Calculated properties

PET-MAD-S 1.6 (machine-learned potential) predicts that Rh6As3P (Fmm2) (remark: doubtful: the cell and its end members may not have kept one structure) has an energy of mixing from Rh3P2 and Rh3As2 in the P-4m2 structure of 2.322 meV/atom.